Computed values

* diamond cubic Si, Ru interstitial, charge 0, spin 1, about Td symmetry, nucleus: Si with 4 Si at 2.35 to 2.36 Å, 4.73 Å from the atom with the most spin, mean of 4 alike: HSE net spin within the atom's Voronoi cell -0.002 electrons, p-orbital spin population in the atom's PAW sphere -0.001 electrons
* 4H-SiC (P6_3mc), defect pair of a substitutional P impurity at the Si site and a C interstitial, 4H polytype, charge +1, spin 1, on the hexagonal site of Si, about Cs symmetry, nucleus: Si with 4 C at 1.82 to 1.90 Å, 2.56 Å from the atom with the most spin: HSE net spin within the atom's Voronoi cell 0.034 electrons, site-projected net spin of s character (PAW sphere) 0.006 electrons, p-orbital spin population in the atom's PAW sphere 0.006 electrons, d-orbital spin population in the atom's PAW sphere 0.015 electrons
* m-HfO2, Fe interstitial, charge +3, spin 3/2, about Ci symmetry, nucleus: Hf with 7 O at 2.02 to 2.24 Å and 1 Fe at 2.59 Å, 2.59 Å from the atom with the most spin, mean of 2 alike: r2SCAN on HSE06 geometries net spin within the atom's Voronoi cell -0.009 electrons
* α-quartz SiO2 (P3221), Nb on Si's site, charge -1, spin 1, about C2 symmetry, nucleus: Si with 4 O at 1.58 to 1.63 Å, 3.2 Å from the atom with the most spin, mean of 2 alike: HSE net spin within the atom's Voronoi cell 0.007 electrons, site-projected net spin of s character (PAW sphere) 0.002 electrons, p-orbital spin population in the atom's PAW sphere 0.003 electrons, d-orbital spin population in the atom's PAW sphere 0.002 electrons